| Compound | Space group | System | Functional | Remark | Result |
|---|---|---|---|---|---|
| BaIrGe3 | I4mm | Pb substituting for Ge (4-fold site), 1 in 15 | r2SCAN | - | ΔE_sub 0.6 eV |
| MnFeAs | P6̄2m, hexagonal | (101̄0) facet, film thickness 16.1 Å | PBEsol | - | electron work function 4.3 eV |
| TlTe | C2/c, monoclinic | - | HISS | doubtful | near-Fermi-level density of states (DOS, window half-width ≈ 0.4 eV) 0.245 states/eV per atom |
| V2ZnN | R-3m | neutral N vacancy, 28-atom cell | r2SCAN | - | average nearest-neighbor outward relaxation at the defect site -0.084 angstrom; maximum host-atom displacement 0.093 angstrom |
| Sr₂ScZrO₆ | P2₁/c, monoclinic | (010) facet, film thickness 5.8 Å | HSE06 | - | computed band gap Eg 0.0 eV |
| BaB₂SnO₆ | R3̄, rhombohedral | Sn-site Pb, substitution level 1/4 | r2SCAN | - | ΔE_sub 2.9 eV |
| 2H-TaS2 | P63/mmc | Sn substituting for S, 25% Sn | r2SCAN+D3(BJ) | doubtful | unit-cell parameter c 12.37 angstrom; relative change in volume per atom -0.952 % |
| CaMgPt2Al | I-4m2 | - | r2SCAN | - | near-Fermi-level density of states (DOS, window half-width ≈ 0.2 eV) 0.386 states/eV per atom |
| Ca₂PtPdSn₄ | Amm2, orthorhombic | Pd-site Au, substitution level 1/4 | r2SCAN+SOC | - | near-Fermi-level density of states (DOS, window half-width ≈ 0.4 eV) 0.307 states/eV per atom |
| Ti₄C₂SSe | P6̄m2, hexagonal | (112̄0) facet, film thickness 8.0 Å | HSE06 | - | electron work function 3.8 eV |
| Rh₃Pt | I4/mmm, tetragonal | neutral Rh vacancy (site 2 of 2), 32 atoms per supercell | PBEsol | - | near-Fermi-level density of states (DOS, window half-width ≈ 0.4 eV) 1.484 states/eV per atom |
| Y₃RuAu₂ | P4/mmm, tetragonal | (110) facet, film thickness 9.8 Å | PET-OMat-S (machine-learned potential) | - | surface energy γ 1.0 J/m² |
| Sc4SSe5 | C2/m | neutral S-on-Se antisite (site 1 of 3), 30-atom cell, from the pure elements | MS0 | doubtful: it includes the strain energy of another functional's geometry | ΔEf -0.4 eV |
| NbIrCo2 | P4/mmm | neutral Co vacancy, 32-atom cell, from the pure elements | r2SCAN | - | ΔEf 2.0 eV |
| Co₄Ga₃Ge | P4/mmm, tetragonal | Co-site Fe (8-fold site), substitution level 1/16 | PBEsol | - | lattice parameter along the a axis 2.845 angstrom; unit-cell parameter c 11.44 angstrom; doped-site bond distance d_avg, averaged over the 8 nearest neighbours 2.455 angstrom; relative change in volume per atom -0.053 % |
| Mg₄La₂PtPd | Amm2, orthorhombic | - | SevenNet-0 (machine-learned potential) | - | GH 14.51 GPa; modulus of elasticity (Hill average) 40.13 GPa; Poisson's ratio (Voigt–Reuss–Hill average) 0.382; vL (polycrystal) 3.602 km s⁻¹; transverse acoustic velocity vT in polycrystalline form 1.572 km s⁻¹; elastic Debye temperature θD 183.5 K |